DFT results

Compound, System, Method, Remark, Result
amorphous oxide of In and Zn in the atomic ratio 1:5, "Zn atom (bonded to 4 O; 1.92 Å from the defect) at an O vacancy (charge +2; the missing O was bonded to 4 Zn; nearest metals Zn at 1.9 Å, Zn at 2.2 Å, Zn at 2.5 Å, Zn at 2.5 Å and Zn at 3.3 Å)", DFT (r2SCAN), such values missed their lab check; a learned potential made the glass, C_Q(⁶⁷Zn) -17.2 MHz; quadrupole asymmetry parameter η 0.31
amorphous Ga-Zn oxide (Ga:Zn = 1:1), "Zn atom (bonded to 4 O; 3.50 Å from the defect) at interstitial H (charge -1; as H on metal; nearest metals Zn at 1.6 Å, Zn at 2.0 Å, Zn at 3.2 Å, Ga at 3.2 Å and Zn at 3.5 Å)", LAK on r2SCAN geometries, such values missed their lab check; a learned potential made the glass; usually not the lowest form at this charge, C_Q(⁶⁷Zn) 29.5 MHz
amorphous oxide of In and Zn in the atomic ratio 1:2, "Zn atom (bonded to 4 O; 3.00 Å from the defect) at interstitial H (charge -1; as H on metal; nearest metals Zn at 1.6 Å, Zn at 1.9 Å, In at 2.2 Å, Zn at 3.0 Å and In at 3.4 Å)", LAK on r2SCAN geometries, such values missed their lab check; a learned potential made the glass; usually not the lowest form at this charge, C_Q(⁶⁷Zn) 44.8 MHz
non-crystalline In–Ga–Zn oxide with [In]:[Ga]:[Zn] = 2:1:2, "Zn atom (bonded to 4 O and 1 H; to 5 O without the defect; 1.68 Å from the defect) at interstitial H (charge -1; as H on metal; nearest metals Zn at 1.7 Å, Zn at 1.7 Å, In at 3.2 Å, In at 3.2 Å and Zn at 3.5 Å)", DFT (r2SCAN), such values missed their lab check; a learned potential made the glass; usually not the lowest form at this charge, C_Q(⁶⁷Zn) -17.6 MHz; quadrupole asymmetry parameter η 0.19